According to DFT-r2SCAN, Ra$_2$Am(BO$_3$)$_2$ in #12 has a Ra 6d projected DOS at the Fermi level (states/eV per Ra atom) of 0.007, an Am 6d projected DOS at the Fermi level (states/eV per Am atom) of 0.004, an Am 5f projected DOS at the Fermi level (states/eV per Am atom) of 0.60, a B 2p projected DOS at the Fermi level (states/eV per B atom) of 0.001 and an O 2p projected DOS at the Fermi level (states/eV per O atom) of 0.005. According to DFT-r2SCAN, La$_3$RhIrPdSn$_3$ in #174 has an ε$_2$^inter(0.5 eV) of 32, an ε$_2$^inter(0.75 eV) of 16, an ε$_2$^inter(1 eV) of 14, an ε$_2$^inter(1.25 eV) of 21, an ε$_2$^inter(1.5 eV) of 25 and an ε$_2$^inter(2 eV) of 23.